First-principles data

Within PET-OMat-S (machine-learned potential), Ge₅Si₄C [R3m] is found to have a formation energy per atom of 0.3 eV per atom.
LaPdZnGe2 [I-4m2] was studied in HSE (remark: doubtful: it includes the strain energy of another functional's geometry), where its formation energy per atom equals -0.8 eV per atom.
Hf₃TaRh₂ [P4/mmm] was studied in HSE (remark: doubtful: it includes the strain energy of another functional's geometry), where its formation energy per atom equals -0.7 eV per atom.
Within GGA-PBEsol, CaAlSi [I4₁md] is found to have a formation energy per atom of -0.4 eV per atom.
Within PET-MAD-S 1.6 (machine-learned potential), FrLiMgTe₂ [I4̄m2] is found to have a formation energy per atom of -1.2 eV per atom.
Within GGA-PBEsol, Rh₃BSn [I4/mcm] is found to have a formation energy per atom of -0.4 eV per atom.
MgLaYAg [P4mm] was studied in MS-PBEl (remark: doubtful: it includes the strain energy of another functional's geometry), where its formation energy per atom equals -0.2 eV per atom.
W₂RuNi [I4/mmm] was studied in r²SCAN, where its formation energy per atom equals 0.0 eV per atom.
FeCo₄Pt [P6/mmm] was studied in BEEF-vdW (remark: doubtful: it includes the strain energy of another functional's geometry), where its formation energy per atom equals 0.0 eV per atom.
CdMg₃Zn₂O₆ [Cm] was studied in GGA-PBEsol, where its formation energy per atom equals -2.0 eV per atom.
Within HSE06+D3(BJ), HfMo2S6 [P-31m] (remark: doubtful: it includes the strain energy of another functional's geometry) is found to have a formation energy per atom of -1.0 eV per atom.
ZrCd₃ [Pm3̄m] was studied in r²SCAN, where its formation energy per atom equals -0.1 eV per atom.
Ag2Sn3Se8 [C2/m] was studied in PET-MAD-S 1.6 (machine-learned potential), where its formation energy per atom equals -0.2 eV per atom.
Within r²SCAN+D3(BJ)-ATM, AgCu₄Al₂ [I4/mmm] (remark: doubtful: it includes the strain energy of another functional's geometry) is found to have a formation energy per atom of -0.1 eV per atom.
NiAu₄Cu₅ [P4/mmm] was studied in MACE-MPA-0 (machine-learned potential), where its formation energy per atom equals 0.0 eV per atom.
Within r²SCAN, Au2Cu3 [R-3m] is found to have a formation energy per atom of 0.1 eV per atom.